| Compound | Symmetry | Functional | Result |
|---|---|---|---|
| SrBeO4H4 | No. 4 | r2SCAN+rVV10 | calculated bandgap energy 5.42 eV |
| Ge2H6ICl | No. 8 | rev-vdW-DF2 | volume 18.2 Å^3/atom |
| WCdSr2O6 | No. 148 | r2SCAN meta-GGA | volumetric mass density 6.89 g/cm3; cohesive energy 5.59 eV/atom |
| BaCo2(PO4)2·H2O | No. 5 | r2SCAN meta-GGA | net magnetic moment μ 0.00 μB/atom |